Simulation summary

SnSi₄Se₂S₄ (space group I4̄m2) was studied in r2SCAN, where its ΔE_f equals -0.5 eV per atom.